Computed values

[PBEsol] Sc4PtNi2Au [R-3m], (10-10) face, 3.9 Å film: near-Fermi-level density of states (DOS, window half-width ≈ 0.2 eV) = 0.894 states/eV per atom
[r2SCAN] TaCo5Al4 [P4/mmm]: near-Fermi-level density of states (DOS, window half-width ≈ 0.2 eV) = 0.348 states/eV per atom
[SG4] Ti3Nb3GeSi2 [P-62m]: near-Fermi-level density of states (DOS, window half-width ≈ 0.2 eV) = 0.821 states/eV per atom
[r2SCAN] BaCo2B2 [I4/mmm]: near-Fermi-level density of states (DOS, window half-width ≈ 0.2 eV) = 0.351 states/eV per atom
[HSE06] Mg4PtSi2 [R-3m], (11-20) face, 4.4 Å film: near-Fermi-level density of states (DOS, window half-width ≈ 0.2 eV) = 0.317 states/eV per atom
[rev-vdW-DF2] Ca3Ag2Zn [Cmmm]: near-Fermi-level density of states (DOS, window half-width ≈ 0.2 eV) = 0.784 states/eV per atom
[vdW-DF2] PtCuAl [P-3m1], (11-20) face, 6.4 Å film (remark: doubtful): near-Fermi-level density of states (DOS, window half-width ≈ 0.2 eV) = 0.445 states/eV per atom
[r2SCAN] ZrTi3N2 [Amm2], (010) surface, 6.9 Å film: near-Fermi-level density of states (DOS, window half-width ≈ 0.2 eV) = 0.680 states/eV per atom
[LDA] V2Ni3 [Cmcm], (110) surface, 8.3 Å film: near-Fermi-level density of states (DOS, window half-width ≈ 0.2 eV) = 1.297 states/eV per atom, near-EF spin polarization = 14.47 %, largest single-site spin moment (m_max) = 0.791 Bohr magnetons
[WC] TiAl8 [I4/mmm], (110) face, 12.2 Å film: near-Fermi-level density of states (DOS, window half-width ≈ 0.2 eV) = 0.559 states/eV per atom
[r2SCAN+SOC] Mg4PdAu2 [R-3m], (0001) face, 7.3 Å film (remark: doubtful): near-Fermi-level density of states (DOS, window half-width ≈ 0.2 eV) = 0.381 states/eV per atom
[WC] Rh3Sn4, (100) slab, about 12 Å thick, with Cu for the outermost Rh: near-Fermi-level density of states (DOS, window half-width ≈ 0.2 eV) = 0.597 states/eV per atom
[HSE06] Ti3MoAl2 [P-3m1], (11-20) face, 8.9 Å film: near-Fermi-level density of states (DOS, window half-width ≈ 0.2 eV) = 0.477 states/eV per atom
[r2SCAN] ScHf2N3 [P-3m1], (10-10) surface, 8.2 Å film: near-Fermi-level density of states (DOS, window half-width ≈ 0.2 eV) = 0.347 states/eV per atom
[r2SCAN+D3(BJ)] Sc6Ag5Sn [Immm], (001) face, 14.4 Å film: near-Fermi-level density of states (DOS, window half-width ≈ 0.2 eV) = 0.836 states/eV per atom
[TASK] PtGaAl4 [I41/amd], (110) face, 4.2 Å film: near-Fermi-level density of states (DOS, window half-width ≈ 0.2 eV) = 0.344 states/eV per atom
[r2SCAN] FeIr2Pd [R-3m], (11-20) surface, 4.0 Å film: near-Fermi-level density of states (DOS, window half-width ≈ 0.2 eV) = 0.977 states/eV per atom, near-EF spin polarization = 1.94 %, largest single-site spin moment (m_max) = 3.111 Bohr magnetons
[HSE06] Sc4Co2Cu [R-3m], (0001) surface, 21.1 Å film: near-Fermi-level density of states (DOS, window half-width ≈ 0.2 eV) = 0.547 states/eV per atom
[BLYP] Nb2WCrC2 [P4mm], (110) face, 11.1 Å film: near-Fermi-level density of states (DOS, window half-width ≈ 0.2 eV) = 0.663 states/eV per atom
[HSEsol] Pd2CuSn4 [R-3m], (0001) face, 9.0 Å film: near-Fermi-level density of states (DOS, window half-width ≈ 0.2 eV) = 0.508 states/eV per atom
[HISS] In2Al [Fddd], (010) surface, 9.7 Å film (remark: doubtful): near-Fermi-level density of states (DOS, window half-width ≈ 0.2 eV) = 0.333 states/eV per atom
[LDA (VWN)] Mo2GeSi3 [P4mm]: near-Fermi-level density of states (DOS, window half-width ≈ 0.2 eV) = 0.106 states/eV per atom
[HISS] Zr8C3N2 [C2/m], (110) face, 11.1 Å film: near-Fermi-level density of states (DOS, window half-width ≈ 0.2 eV) = 0.472 states/eV per atom
[PBEsol] Mg4La5Al [P4/mmm], (110) face, 5.5 Å film: near-Fermi-level density of states (DOS, window half-width ≈ 0.2 eV) = 1.551 states/eV per atom